Computed values

formula, symmetry, functional, result
ordered Mg0.8Zn0.1Cd0.1O, R-3m, SevenNet-l3i5 (machine-learned potential), Hill shear modulus 83.96 GPa; VRH Young's modulus 211.4 GPa; elastic stiffness coefficient c11 269.1 GPa; elastic stiffness coefficient c12 87.97 GPa; elastic stiffness coefficient c13 77.79 GPa; elastic stiffness coefficient c33 291.9 GPa
BiSbI6, P312, PET-MAD-S 1.6+D3(BJ) (machine-learned potential), Hill shear modulus 6.34 GPa; VRH Young's modulus 15.93 GPa; elastic stiffness coefficient c11 25.92 GPa; elastic stiffness coefficient c12 7.22 GPa; elastic stiffness coefficient c13 4.16 GPa; elastic stiffness coefficient c33 17.72 GPa
ordered Sn0.5Ge0.5Se0.5Te0.5, R3m, PET-MAD-S 1.6 (machine-learned potential), Hill shear modulus 18.27 GPa; VRH Young's modulus 44.75 GPa; elastic stiffness coefficient c11 68.70 GPa; elastic stiffness coefficient c12 16.32 GPa; elastic stiffness coefficient c13 20.64 GPa; elastic stiffness coefficient c33 23.90 GPa
ordered Ta0.25Nb0.75N, C2, PBE, Hill shear modulus 237.0 GPa; VRH Young's modulus 569.8 GPa; maximum phonon frequency at Γ (simulation cell) 574.1 1/cm; mixing energy relative to NbN and TaN in the I41md structure -2.871 meV per atom; Voigt-Reuss-Hill Poisson ratio ν_VRH 0.202; isotropic aggregate V_P 8.058 km s⁻¹
ordered CuAl0.5In0.5Se2, I-4, PET-OMAD-S (machine-learned potential), Hill shear modulus 22.77 GPa; VRH Young's modulus 61.13 GPa; mixing energy relative to CuInSe2 and CuAlSe2 in the I-42d structure 3.400 meV per atom; Voigt-Reuss-Hill Poisson ratio ν_VRH 0.342; isotropic aggregate V_P 4.210 km s⁻¹; shear sound speed (polycrystalline) 2.062 km s⁻¹
TaNb6N7, P-6m2, SevenNet-l3i5 (machine-learned potential), Hill shear modulus 183.0 GPa; VRH Young's modulus 464.9 GPa; elastic stiffness coefficient c11 545.8 GPa; elastic stiffness coefficient c12 250.3 GPa; elastic stiffness coefficient c13 155.1 GPa; elastic stiffness coefficient c33 841.9 GPa
zinc-blende Si0.5Ge0.5, -, LDA, Hill shear modulus 59.17 GPa; VRH Young's modulus 143.6 GPa; elastic stiffness coefficient c11 141.4 GPa; elastic stiffness coefficient c12 54.36 GPa; elastic stiffness coefficient c44 72.66 GPa; Voigt-Reuss-Hill Poisson ratio ν_VRH 0.213
Bi3SbSe2Te4, Cm, SevenNet-0+D3(BJ) (machine-learned potential), Hill shear modulus 13.24 GPa; VRH Young's modulus 36.09 GPa; Voigt-Reuss-Hill Poisson ratio ν_VRH 0.363